Ag1 As1 Pd6 (No. 12); r2SCAN meta-GGA; interband ε2 (0.5 eV) 80; interband ε2 (0.75 eV) 49; interband ε2 (1 eV) 38; interband ε2 (1.25 eV) 31; interband ε2 (1.5 eV) 24; interband ε2 (2 eV) 16
Cs3Ag3As2 (R-3m); r2SCAN+rVV10; electron mass (in the ab plane) 0.36 m_e; electron mass (along c) 0.70 m_e
As1 La3 S2 (No. 71); r2SCAN+rVV10; permittivity at 633 nm (ε1) 2.2; permittivity at 633 nm (ε2) 1.5
Cr1 Rb1 S4 Sn1 (No. 6); r2SCAN+rVV10; electrons per atom (filled shells, Sn 5p) 2.0; electrons per atom (filled shells, S 3p) 4.7; band centre from the valence band top (filled shells, S 3p) -2.14 eV
Li1 Rb1 Se3 Zr1 (No. 11); HSE06 hybrid DFT; computed band gap 1.78 eV
Ca1 Cu1 Zn3 (No. 63); r2SCAN meta-GGA; mean Bader charge (Ca) 1.33 e; mean Bader charge (Cu) -0.39 e; mean Bader charge (Zn) -0.32 e
O8 S2 Sn1 Zn1 (No. 148); r2SCAN meta-GGA; field gradient Vzz (S) -0.071 ×10²¹ V/m²; field gradient's asymmetry (S) 0.00; quadrupole coupling size (S) 0.119 MHz; highest NQR line (S) 0.060 MHz
Fe5O8 (C2/m); r2SCAN+U; elastic constant (C11) 207 GPa; elastic constant (C12) 91.6 GPa; elastic constant (C13) 78.7 GPa; elastic constant (C22) 321 GPa; elastic constant (C23) 117 GPa; elastic constant (C33) 247 GPa